First-principles data

r2SCAN gives a Zn atom (bonded to 4 O; 2.56 Å from the defect) at an O vacancy holding two H (charge +2; as one H on metal and a hydroxyl; the missing O was bonded to 4 Zn; nearest metals Zn at 1.9 Å, Zn at 1.9 Å, Zn at 2.3 Å, Zn at 2.9 Å and Zn at 3.1 Å) in a-GaZnO (Ga:Zn = 1:5) (remark: not checked against measurements; a learned potential made the glass; without the cell's charged background, about 0.2 eV higher per unit of positive charge; with the core hole its sign may differ) an initial-state Zn 1s binding-energy shift (relative to its element's mean in the defect-free film) of 0.37 eV and an initial-state Zn 1s binding-energy shift (relative to the same atom without the defect) of 0.09 eV. DD-RSH-CAM gives Er substituting for Al (ErAl) in ordered Sc0.125Al0.875N [Cm] (an ordered alloy, on the 2a site with 4 N neighbours at a mean 1.91 Å) (remark: this charge state isn't settled) a distance from the Er atom to its nearest neighbour, N (charge +1) of 2.15 Å, a displacement of the Er atom from the lattice site (charge +1) of 0.13 Å, a distance from the Er atom to its nearest neighbour, N (charge 0) of 2.17 Å, a displacement of the Er atom from the lattice site (charge 0) of 0.06 Å, a distance from the Er atom to its nearest neighbour, N (charge -1) of 2.18 Å and a displacement of the Er atom from the lattice site (charge -1) of 0.16 Å.